At the r2SCAN level, neutral V_Mg (site 3 of 3) in Mg3PdCu (Cmcm, no. 63) (simulation box of 30 atoms) shows a density of states within about 0.4 eV of the Fermi energy of 0.336 states/eV per atom.
According to LDA, Ru2CoNiAl4 (P4/mmm, no. 123) has a density of states within about 0.4 eV of the Fermi energy of 0.316 states/eV per atom.
At the WC level, ScCuGe (P-62m, no. 189) shows a density of states within about 0.4 eV of the Fermi energy of 0.233 states/eV per atom.
At the AM05 level, Lu_Sc (8-fold site) in Sc3PtNi2 (P4/mmm, no. 123) (site fraction 1/12) shows a density of states within about 0.4 eV of the Fermi energy of 0.671 states/eV per atom.
At the r2SCAN level, neutral Co_Mo (site 1 of 4) in Mo15Co (Pm-3m, no. 221) (simulation box of 32 atoms) shows a density of states within about 0.4 eV of the Fermi energy of 0.668 states/eV per atom, a spin polarization ratio near the Fermi energy of 7.64 %, a total spin magnetic moment of the cell of 7.194 μ_B and a maximum local spin moment of 1.867 μ_B.
According to rVV10, HfZr2TaSe8 (C2/m, no. 12) has a density of states within about 0.4 eV of the Fermi energy of 0.329 states/eV per atom.
At the r2SCAN level, neutral V_Ba (4-fold site) in Ba4MgIn (P4/mmm, no. 123) (simulation box of 24 atoms) shows a density of states within about 0.4 eV of the Fermi energy of 1.062 states/eV per atom.
According to r2SCAN, Ir_Ga in Heusler Co2MnGa (site fraction 1/8) has a density of states within about 0.4 eV of the Fermi energy of 0.755 states/eV per atom, a spin polarization ratio near the Fermi energy of -0.58 %, a total spin magnetic moment of the cell of 41.35 μ_B and a maximum local spin moment of 3.156 μ_B.
At the HISS level, Cu_Au (next to 11 Au and 1 Ir) in IrAu8 (I4/mmm, no. 139) (4.17% Cu doping) shows a density of states within about 0.4 eV of the Fermi energy of 0.366 states/eV per atom.
At the PBEsol level, ScPt5Si (P4/mmm) shows a density of states within about 0.4 eV of the Fermi energy of 0.351 states/eV per atom.
According to AM05, HfTaSi (Fmmm, no. 69) has a density of states within about 0.4 eV of the Fermi energy of 0.472 states/eV per atom.
At the r2SCAN level, Fe_Cu in Pt7Cu (Fm-3m, no. 225) (site fraction 1/4) (remark: doubtful) shows a density of states within about 0.4 eV of the Fermi energy of 1.069 states/eV per atom and a total spin magnetic moment of the cell of 6.265 μ_B.
According to HISS, neutral V_Ni (next to 2 Pt and 6 Sn) in Pt2Ni3Sn4 (P3m1, no. 156) (simulation box of 36 atoms) has a density of states within about 0.4 eV of the Fermi energy of 0.304 states/eV per atom.
According to BEEF-vdW, Nb5MoSn2 (P-4m2) has a density of states within about 0.4 eV of the Fermi energy of 1.038 states/eV per atom.
According to r2SCAN, cobalt monosilicide (R-3m, no. 166) has a density of states within about 0.4 eV of the Fermi energy of 0.510 states/eV per atom, a spin polarization ratio near the Fermi energy of -63.81 %, a VRH shear modulus G of 86.66 GPa, a Hill-averaged Young's modulus of 229.7 GPa, an elastic modulus C11 of 341.6 GPa and an elastic modulus C12 of 163.2 GPa.
According to LDA, As_Si in Mn2IrSi (F-43m, no. 216) (site fraction 1/8) has a density of states within about 0.4 eV of the Fermi energy of 0.703 states/eV per atom, a spin polarization ratio near the Fermi energy of 72.13 %, a total spin magnetic moment of the cell of 24.83 μ_B and a maximum local spin moment of 2.967 μ_B.
According to PBEsol, Pd substituting for Ir in IrSn2 (Fm-3m) (1 in 8) has a density of states within about 0.4 eV of the Fermi energy of 0.413 states/eV per atom.
According to PBEsol, P_S (site 2 of 3) in Cr5S8 (C2/m, no. 12) (site fraction 1/16) (remark: not the ground state) has a density of states within about 0.4 eV of the Fermi energy of 0.528 states/eV per atom, a spin polarization ratio near the Fermi energy of 24.84 %, a total spin magnetic moment of the cell of 21.96 μ_B and a maximum local spin moment of 2.383 μ_B.
At the r2SCAN level, Pt_Pd in ZrPdIn5 (P4/mmm, no. 123) (site fraction 1/4) shows a density of states within about 0.4 eV of the Fermi energy of 0.444 states/eV per atom.
According to r2SCAN, Hf4Zr8Ag3Au (I4/mmm, no. 139) has a density of states within about 0.4 eV of the Fermi energy of 0.822 states/eV per atom and a ΔE_mix vs. P4/mmm HfZr2Ag and P4/mmm HfZr2Au of -1.273 meV/atom.
At the rMS-RPBEl level, Pd5Cu5B2 (F-43m, no. 216) shows a density of states within about 0.4 eV of the Fermi energy of 0.316 states/eV per atom.
At the r2SCAN level, Zr2PdPtGe2 (Pmc21, no. 26) shows a density of states within about 0.4 eV of the Fermi energy of 0.253 states/eV per atom and a ΔE_mix vs. Pnma ZrPtGe and Pnma ZrPdGe of -5.158 meV/atom.
According to r2SCAN, Nb2CoNi3 (P63/mmc, no. 194) has a density of states within about 0.4 eV of the Fermi energy of 1.226 states/eV per atom, a spin polarization ratio near the Fermi energy of -0.45 % and a maximum local spin moment of 1.581 μ_B.
According to r2SCAN, Sc_Zr in Zr2Ti3CrN6 (P-1, no. 2) (site fraction 1/4) has a density of states within about 0.4 eV of the Fermi energy of 0.364 states/eV per atom, a spin polarization ratio near the Fermi energy of -13.15 %, a total spin magnetic moment of the cell of 3.798 μ_B and a maximum local spin moment of 2.322 μ_B.
According to HLE17, neutral N_i in Sr2Ca6IrPd (Fm-3m, no. 225) (simulation box of 40 atoms) has a density of states within about 0.4 eV of the Fermi energy of 0.747 states/eV per atom.
At the optB88-vdW level, neutral W_Al (site 1 of 6) in TiNbW2Al12 (Pmmm, no. 47) (simulation box of 32 atoms) shows a density of states within about 0.4 eV of the Fermi energy of 0.349 states/eV per atom.
At the r2SCAN+SOC level, Pd_Au (next to 3 Au) in Ba2Au3Ge (Pmm2, no. 25) (16.7% Pd doping) shows a density of states within about 0.4 eV of the Fermi energy of 0.490 states/eV per atom.
According to vdW-DF2, Zn_Pt in Ti2Pt3Cu3 (R32, no. 155) (site fraction 1/12) has a density of states within about 0.4 eV of the Fermi energy of 0.366 states/eV per atom.
At the LDA level, a neutral N interstitial in IrRh2CoO8 (Cmmm) (24-atom cell) shows a density of states within about 0.4 eV of the Fermi energy of 0.518 states/eV per atom.
At the r2SCAN level, Nb4IrRhAl6 (P-3m1) shows a density of states within about 0.4 eV of the Fermi energy of 0.529 states/eV per atom and a ΔE_mix vs. P63/mmc Nb2IrAl3 and P63/mmc Nb2RhAl3 of 0.296 meV/atom.
According to SOGGA, Th3P4-type La3Te4 has a density of states within about 0.4 eV of the Fermi energy of 0.780 states/eV per atom.
According to HSE06, La_Y (site 1 of 2) in Y6GaTe5 (C2/m, no. 12) (site fraction 1/18) has a density of states within about 0.4 eV of the Fermi energy of 0.367 states/eV per atom.